DFT results

Crystal & Symmetry & Case & observed & Functional & E_f [eV atom⁻¹] \\
\hline
CuPS & Pnma & - & - & HSE06 & -0.3 \\
Ca2HoTaO6 & P21/c & - & - & HSE06 & -3.3 \\
CaO₃Sb & P2₁ & treated as non-magnetic & - & r2SCAN & -2.2 \\
Ca3ScAlSi3O12 & Ia-3 & - & - & r²SCAN+U & -3.5 \\
LiNiRuSi & F-43m & - & - & r2SCAN & -0.5 \\
AsGaO₂ & P6₃/mmc & - & - & r2SCAN & -1.4 \\
Mn3Si4 & I4/mmm & - & - & r2SCAN & -0.2 \\
ZrCuSiAs & P4/nmm & - & - & PBEsol & -0.7 \\
CsCl-type BiTh & - & - & - & r2SCAN & -0.7 \\
B₈NbPd₁₅ & Cm & - & - & r2SCAN & -0.2 \\
BN₇Ti₈ & Fm-3m & - & - & r2SCAN & -1.8 \\
GaSb & I4/mmm & - & GaSb (zincblende, F-43m): formation enthalpy = -43.9 kJ/mol, or -0.227 eV/atom (300 K) & r²SCAN+rVV10 & 0.1 \\
Os₂Ta₃ & I4/mmm & - & - & r2SCAN & -0.3 \\
CaCdO2 & P4/mmm & - & - & r2SCAN & -2.3 \\
Ir₃La₆Pd & P2₁/m & - & - & r2SCAN & -0.8 \\
FeInO₂₄P₆Ti₂Zn₂ & R3 & - & - & r²SCAN+U & -2.5 \\
AuF₈O₄₀Ti₈Tl₇W₈ & Cm & treated as non-magnetic & - & r²SCANh & -2.5 \\
AlMgO₄Sc & R3m & - & - & HSE06 & -3.2 \\
Ba₄In₂S₅Te₂ & P4/mbm & - & - & r2SCAN & -1.8 \\
AlSbTeZn & R3m & - & - & HSE06 & -0.4 \\
SiTa₂V₃ & P6₃/mmc & - & - & r2SCAN & -0.4 \\
NaGdW2O8 & I-4 & - & - & r²SCAN+U+rVV10 & -2.7 \\
NdPt₃ & Pm-3m & - & - & r2SCAN & -0.9 \\
Sc2InSe & P63/mmc & - & - & r2SCAN & -1.1 \\
RuNb7Si8O32 & I-42m & - & - & PBEsol & -2.5 \\
AgHf₈Mg₁₅O₃₂ & Cm & - & - & r2SCAN & -3.1 \\
Ag₃ScZn₈ & P3m1 & - & - & LDA & -0.2 \\
Ag₃Br₆Gd & C2 & - & - & r²SCAN+rVV10 & -1.1 \\
LuMn₄Sc₃Si₄ & Pm & - & - & r2SCAN & -0.7 \\
Te₃ThTl₂ & P2₁/m & - & - & r²SCAN+rVV10 & -0.9 \\
Au & - & - & - & r2SCAN & 0.0 \\
Ra2Mg17 & R-3m & - & - & r2SCAN & 0.0 \\